Computed values

silylated SiO$_2$ (α-cristobalite, (101) face) with 2.4 –OSi(CH₃)₃ and 2.4 residual OH per nm², C atom (in a molecule with no bond to the surface; bonded to 2 O and C) of intact adsorbed EtCOOH, coverage 0.61 per nm² | r²SCAN on r²SCAN+rVV10 geometries (remark: one of several forms of this termination; at best metastable, as a reacted form is lower; less sure, as electrons probably drifted into a level that the hole pulls down) | net Bader charge of the core-ionized carbon atom, core-hole charge included 0.50 e | gain in QTAIM electron population of the adsorbate due to the core hole (exaggerates the charge transfer) 0.12